Calculated properties

Calculations on O8Si3Ti (P3m1) with DFT (LDA) (remark: doubtful: it includes the strain energy of another functional's geometry) yield a mixing enthalpy with respect to P63/mmc SiO2 and P63/mmc TiO2 of 21.16 meV/atom.
With SevenNet-l3i5+D3(BJ) (machine-learned potential), we obtain for O8SiTi3 (P3m1) (remark: doubtful: the cell and its end members may not have kept one structure) a mixing enthalpy with respect to P63/mmc SiO2 and P63/mmc TiO2 of 9.812 meV/atom.